Simulation summary

rev-vdW-DF2 run on CoAl(110), Al/Co-terminated: cyclo[C(CCH)CHCHCHCH]* → cyclo[C(CCH)CCHCHCH]* + H* (remark: this method missed its lab check) finished: activation barrier relative to the adsorbed reactant = 0.67 eV
rev-vdW-DF2 run on CCN(ads) → C2(ads) + N(ads) on Al3Sc(111) with mixed Al/Sc termination (remark: this method missed its lab check; the surface itself rearranges) finished: activation barrier relative to the adsorbed reactant = 0.94 eV
r2SCAN+rVV10//rev-vdW-DF2 run on CH2CH(ads) → CH2C(ads) + H(ads) on CoSi(100) with mixed Co/Si termination (remark: the same calculation in rev-vdW-DF2 missed its lab check; the slab's lower magnetic state isn't used) finished: activation barrier relative to the adsorbed reactant = 1.20 eV
optB88-vdW//rev-vdW-DF2 run on splitting of adsorbed C2 into 2 adsorbed carbon atoms on the (10-15) surface of ruthenium (remark: the same calculation in rev-vdW-DF2 missed its lab check) finished: activation barrier relative to the adsorbed reactant = 1.71 eV
RPBE//rev-vdW-DF2 run on reaction CO* → C* + O* on Si-terminated IrSi(011) (axes b < a < c) finished: activation barrier relative to the adsorbed reactant = 2.48 eV, transition-state energy relative to the gas-phase reactant = 1.40 eV
r2SCAN+rVV10//rev-vdW-DF2 run on scission of surface-bound CNH into surface-bound NH and a carbon adatom on the Al/Ir termination of IrAl(110) (remark: the same calculation in rev-vdW-DF2 missed its lab check) finished: activation barrier relative to the adsorbed reactant = 2.05 eV
RPBE//rev-vdW-DF2 run on SiC* → C* + Si* on Al/Ni-terminated NiAl(110) finished: activation barrier relative to the adsorbed reactant = 0.78 eV
optB88-vdW//rev-vdW-DF2 run on the reaction SiHF2* → SiHF* + F* on Rh(211) (remark: the same calculation in rev-vdW-DF2 missed its lab check; only an estimate, as no saddle converged; further bonds break past the saddle) finished: activation barrier relative to the adsorbed reactant = 0.78 eV
RPBE//rev-vdW-DF2 run on the reaction cyclo[CH2CH2CH2CH2CH2]* → cyclo[CH2CH2CH2CH2CH]* + H* on Si-terminated TiSi(210) (axes b < c < a) (remark: the reactant is unbound in this method, so this means little) finished: activation barrier relative to the adsorbed reactant = 1.31 eV
RPBE//rev-vdW-DF2 run on CH2OH* ⟶ HCHO* + H* at the Si-terminated (011) facet of RhSi (MnP structure type, lattice constants b < a < c) finished: activation barrier relative to the adsorbed reactant = 0.84 eV
optB88-vdW//rev-vdW-DF2 run on the reaction SiHBr3* → SiBr3* + H* on W(110) (remark: the same calculation in rev-vdW-DF2 missed its lab check; it probably has a faster way to split; the saddle is mainly another motion than the bond's breaking) finished: activation barrier relative to the adsorbed reactant = 0.16 eV, transition-state energy relative to the gas-phase reactant = -0.77 eV
rev-vdW-DF2 run on the reaction Ru(acac)(CO)2* → Ru(CO)2* + acac* on Al-terminated RuAl(100), acac: acetylacetonate (remark: this method missed its lab check; an earlier saddle may be higher) finished: activation barrier relative to the adsorbed reactant = 0.27 eV
rev-vdW-DF2 run on the reaction CHNH* → HCN* + H* on Si-terminated NiSi2(111) (remark: this method missed its lab check) finished: activation barrier relative to the adsorbed reactant = 1.49 eV
optB88-vdW//rev-vdW-DF2 run on MoOI* → MoO* + I* on Mo(321) (remark: the same calculation in rev-vdW-DF2 missed its lab check; an earlier saddle may be higher) finished: activation barrier relative to the adsorbed reactant = 0.08 eV
RPBE//rev-vdW-DF2 run on reaction TiCp2* → Ti(Cp)* + (Cp)* on Si-terminated C54-TiSi2(111) (remark: DFT didn't follow the whole path) finished: activation barrier relative to the adsorbed reactant = 1.24 eV
RPBE//rev-vdW-DF2 run on the reaction Ti(CH3CH(CH3)O)* → Ti(CH3C(CH3)O)* + H* on Al-terminated γ-TiAl(110) (remark: the barrier may be too low, as DFT didn't follow the whole path) finished: activation barrier relative to the adsorbed reactant = 0.91 eV
rev-vdW-DF2 run on the reaction CH3CH2CH2* → CH3CHCH2* + H* on Si-terminated hexagonal MoSi2(10-11) (remark: this method missed its lab check; the surface itself rearranges; the barrier may be too low, as DFT didn't follow the whole path) finished: activation barrier relative to the adsorbed reactant = 1.26 eV
optB88-vdW//rev-vdW-DF2 run on reaction iPr-dad* → 2 CH3CH(CH3)NCH* on Ni/Si-terminated NiSi(111), iPr-dad: 1,4-diisopropyl-1,4-diazabutadiene (remark: the same calculation in rev-vdW-DF2 missed its lab check; the surface itself rearranges; the barrier may be too low, as DFT didn't follow the whole path) finished: activation barrier relative to the adsorbed reactant = 0.60 eV
optB88-vdW//rev-vdW-DF2 run on the reaction vtms* → Si(CH3)3* + CH2CH* on Al-terminated θ-CuAl2(001), vtms: vinyltrimethylsilane, SiC5H12 (remark: the same calculation in rev-vdW-DF2 missed its lab check) finished: activation barrier relative to the adsorbed reactant = 1.20 eV, transition-state energy relative to the gas-phase reactant = -0.38 eV
r2SCAN+rVV10//rev-vdW-DF2 run on Cp(ads) → cyclo[CCHCHCHCH](ads) + H(ads) on the Al-terminated (110) surface of Al3Ti (remark: the same calculation in rev-vdW-DF2 missed its lab check) finished: activation barrier relative to the adsorbed reactant = 1.00 eV
r2SCAN+rVV10//rev-vdW-DF2 run on surface reaction COOH(a) → CO2(a) + H(a) on the N termination of ε-TaN(10-11) (remark: the same calculation in rev-vdW-DF2 missed its lab check) finished: activation barrier relative to the adsorbed reactant = 0.33 eV
rev-vdW-DF2 run on CH3C(O)2N* → CH3C(O)N* + O* on Cu(111) (remark: this method missed its lab check) finished: activation barrier relative to the adsorbed reactant = 0.09 eV
rev-vdW-DF2 run on SiH2Cl(ads) → SiH2(ads) + Cl(ads) on CoSi2(110) with mixed Co/Si termination (remark: this method missed its lab check) finished: activation barrier relative to the adsorbed reactant = 0.49 eV
rev-vdW-DF2 run on the reaction CN* → C* + N* on Ir(111) precovered with 3.9 C per nm², 1.03 nm² cell (remark: this method missed its lab check on clean surfaces' barriers; the barrier may be too high, as the path starts above the reactants' lowest state; the layer rearranges into a higher form than its reference, and a lower one may exist; the search may have missed a lower arrangement of the layer) finished: activation barrier relative to the adsorbed reactant = 2.20 eV, E_a of the reverse step, with the products adsorbed apart as the reference = 1.68 eV, change in transition-state energy from the clean surface, with both energies relative to the gas = 1.01 eV
r2SCAN+rVV10//rev-vdW-DF2 run on the reaction CHNH2* → NH2* + CH* on Si-terminated Mo3Si(110) (remark: the same calculation in rev-vdW-DF2 missed its lab check) finished: activation barrier relative to the adsorbed reactant = 1.03 eV
r2SCAN+rVV10//rev-vdW-DF2 run on splitting of chemisorbed CH3CCH into adsorbed CH2CCH and a hydrogen adatom on Si-terminated TaSi2(10-12) (remark: the same calculation in rev-vdW-DF2 missed its lab check) finished: activation barrier relative to the adsorbed reactant = 0.71 eV, transition-state energy relative to the gas-phase reactant = -2.00 eV
RPBE//rev-vdW-DF2 run on CH3CHOH* → CH2CHOH* + H* on Co(0001) finished: activation barrier relative to the adsorbed reactant = 0.53 eV
RPBE//rev-vdW-DF2 run on splitting of chemisorbed CNH2 into adsorbed CNH and a hydrogen adatom on Si-terminated NbSi2(10-12) (remark: the surface itself rearranges) finished: activation barrier relative to the adsorbed reactant = 1.02 eV
RPBE//rev-vdW-DF2 run on COH(ads) → CO(ads) + H(ads) on RhAl(110) with mixed Al/Rh termination finished: activation barrier relative to the adsorbed reactant = 0.88 eV
r2SCAN+rVV10//rev-vdW-DF2 run on the reaction cyclo[CH(SiI3)CHCHCHCH]* → cyclo[CH(SiI2)CHCHCHCH]* + I* on Ni-terminated δ-Ni2Si(100) (axes b < a < c) (remark: the same calculation in rev-vdW-DF2 missed its lab check) finished: activation barrier relative to the adsorbed reactant = 0.10 eV, transition-state energy relative to the gas-phase reactant = -2.87 eV
RPBE//rev-vdW-DF2 run on the reaction SiClOH* → SiOH* + Cl* on Ru/Si-terminated CsCl-type RuSi(110) finished: activation barrier relative to the adsorbed reactant = 0.68 eV
optB88-vdW//rev-vdW-DF2 run on the reaction CHNH* → CNH* + H* on N/Ti-terminated TiN(100) (remark: the same calculation in rev-vdW-DF2 missed its lab check) finished: activation barrier relative to the adsorbed reactant = 1.48 eV